Formula, System, Functional, Remark, Result
Si0.5Ge0.5(100) (2×1) reconstruction with one H on each atom of the dimers, "etch step (*Ge)GeF3 + HF(g) → *GeH + GeF4(g) (HF breaking the last Ge-Ge back bond; once the site has reacted with 2 HF), 1.22 nm² cell", transition-state theory on HSE06-D3(BJ)//r2SCAN+rVV10, r2SCAN+rVV10 missed its lab check on barriers; a lower path may exist; one random arrangement of the alloy, "log10 of the pseudo-first-order rate constant in s⁻¹ per free site, from the gas at 1 Torr and 25 °C -28.4; log10 of the pseudo-first-order rate constant in s⁻¹ per free site, from the gas at 1 Torr and 250 °C -15.1; log10 of the pseudo-first-order rate constant in s⁻¹ per free site, from the gas at 1 Torr and 600 °C -7.9; log10 of the unimolecular rate constant in s⁻¹ at 25 °C, adsorbed state to transition state -24.1; log10 of the unimolecular rate constant in s⁻¹ at 250 °C, adsorbed state to transition state -8.6; log10 of the unimolecular rate constant in s⁻¹ at 600 °C, adsorbed state to transition state -0.3"
otherwise H-covered Si(110), "reaction SiH4(g) → SiH3* + H* (dissociative adsorption) at two bonded surface atoms (bare Si and bare Si), 1.25 nm² cell", transition-state theory on rev-vdW-DF2//r2SCAN+rVV10, r2SCAN+rVV10 missed its lab check on barriers, "lg(r/s⁻¹) per free surface site, gas → TS, 1 Torr, 400 °C 1.3; lg(r/s⁻¹) per free surface site, gas → TS, 1 Torr, 600 °C 1.7; lg(r/s⁻¹) per free surface site, gas → TS, 1 Torr, 800 °C 1.9; lg(r/s⁻¹) per free surface site, gas → TS, 1 Torr, 1000 °C 2.1; log10 of the rate coefficient in s⁻¹ for crossing the barrier out of the adsorbed state at 400 °C 8.9; log10 of the rate coefficient in s⁻¹ for crossing the barrier out of the adsorbed state at 600 °C 9.6"
amorphous SiO2 surface bearing 4.1 OH per square nanometer, "etch step (*O)3SiF + HBr(g) → (*O)2SiBrF + *OH (HBr breaking the Si-O back bond), at the Si that starts bonded to F at 1.56, O at 1.61, O at 1.62 and O at 1.63 Å, whose 1.63 Å bond breaks, 1.45 nm² cell", transition-state theory on rev-vdW-DF2//r2SCAN+rVV10, "r2SCAN+rVV10 missed its lab check on barriers; one patch of a glass that a learned potential made; one site of one small amorphous model; the surface is metastable, as it has a lower form", common logarithm of the rate in s⁻¹ per empty site for crossing the barrier from the gas at 1 Torr and 25 °C -11.0; common logarithm of the rate in s⁻¹ per empty site for crossing the barrier from the gas at 1 Torr and 250 °C -5.3; common logarithm of the rate in s⁻¹ per empty site for crossing the barrier from the gas at 1 Torr and 600 °C -2.1; common logarithm of the rate coefficient in s⁻¹ for crossing the barrier from the adsorbed state at 25 °C -9.7; common logarithm of the rate coefficient in s⁻¹ for crossing the barrier from the adsorbed state at 250 °C -0.5; common logarithm of the rate coefficient in s⁻¹ for crossing the barrier from the adsorbed state at 600 °C 4.3
Ge(111) with a monolayer of Cl (one on each outermost Ge atom), "etch step (*Ge)3GeCl + H2O(g) → (*Ge)2GeCl(OH) + *GeH (H2O breaking the Ge-Ge back bond), 1.25 nm² cell", transition-state theory on HSE06-D3(BJ)//r2SCAN+rVV10 with a ωB97M-V cluster correction, r2SCAN+rVV10 missed its lab check on barriers, common logarithm of the rate in s⁻¹ per empty site for crossing the barrier from the gas at 1 Torr and 25 °C -36.0; common logarithm of the rate in s⁻¹ per empty site for crossing the barrier from the gas at 1 Torr and 250 °C -19.7; common logarithm of the rate in s⁻¹ per empty site for crossing the barrier from the gas at 1 Torr and 600 °C -10.9; common logarithm of the rate coefficient in s⁻¹ for crossing the barrier from the adsorbed state at 25 °C -29.6
(0001) surface of β-Si3N4 covered with NH2 (6.0 nm⁻²) and NH (6.0 nm⁻²), "reaction N-SiH2I* + N → N-SiHI* + NH (hydrogen abstraction by a radical; following N-H* + SiH2I2 → N-SiH2I* + HI; the grafted Si is bonded to one NH of the surface), 1.50 nm² cell", transition-state theory on HSE06-D3(BJ)//r2SCAN+rVV10, not checked against measurements, "log_10 r for barrier crossing from the gas phase (r in s⁻¹ per unoccupied site, p = 1 Torr, T = 100 °C) 1.1; log_10 r for barrier crossing from the gas phase (r in s⁻¹ per unoccupied site, p = 1 Torr, T = 200 °C) 1.9; log_10 r for barrier crossing from the gas phase (r in s⁻¹ per unoccupied site, p = 1 Torr, T = 300 °C) 2.4; log_10 r for barrier crossing from the gas phase (r in s⁻¹ per unoccupied site, p = 1 Torr, T = 400 °C) 2.8"